Simulation summary

Compound; Space group; System; Functional; Remark; Result
Te2As2S; R-3m, No. 166; nanosheet, 2 layers; LDA; -; energy of cleavage 0.23 J/m^2
MgTa2Se4; Pnnm, No. 58; -; SOGGA; -; theoretical band gap Eg 0.33 eV
Co3Zn; P4/mmm, No. 123; -; HSE06; doubtful: it includes the strain energy of another functional's geometry; enthalpy of formation -0.10 eV/atom
Li2CeN2 (10-11); P-3m1, No. 164; 5.4 Å film; N12; -; surface formation energy 0.62 J/m^2
VSnSe4; P-1, No. 2; -; rVV10; doubtful: it relaxed to a cell whose proportions differ from the given one's by over 8%; "density of states N(E) averaged over approximately EF ± 0.4 eV 0.686 states/eV per atom; spin polarization P close to the Fermi level 40.28 %; Voigt–Reuss–Hill shear modulus 16.90 GPa; E_VRH 44.46 GPa; largest on-site spin moment 0.934 μ_B; isotropic Poisson ratio (VRH) 0.315"
Ag8As; I4/mmm, No. 139; gold substitutional on silver (Au(Ag)) (next to 10 Ag and 2 As), 1 in 24; HSE06; -; ΔE_sub -0.06 eV
Lu2ZnO4; C2/m, No. 12; neutral oxygen vacancy (V(O)) (site 3 of 4), 28-atom cell, from the pure elements; HSE06; -; E_f 4.55 eV
AgNbSe3 (100); Cmcm, No. 63; 3.5 Å film; PBEsol; -; theoretical band gap Eg 0.77 eV
Li4Cl3Br; Pm-3m; Mg substituting for Li (next to 6 Cl), 1 in 32; PBEsol; -; "strong optical absorption onset E_onset at 10 μm⁻¹ 6.377 eV; reflectance R at λ = 589 nm 9.330 %; refractive index n (λ = 589 nm) 1.877; k at 589 nm 0.063; refractive index n (λ = 193 nm) 2.759; k at 193 nm 0.180"
SrIrIn2; Cmcm; (001) surface, 16.1 Å film; LDA; -; work function φ 3.75 eV
Ti6ZnAs2; P31m, No. 157; neutral arsenic vacancy (V(As)), 54-atom cell, from the pure elements; r²SCAN; -; E_f 4.62 eV
Ta2NbVN4; Pmm2, No. 25; neutral niobium-on-vanadium antisite defect (Nb(V)), 32-atom cell, from the pure elements; PET-OMat-S (machine-learned potential); -; E_f -0.02 eV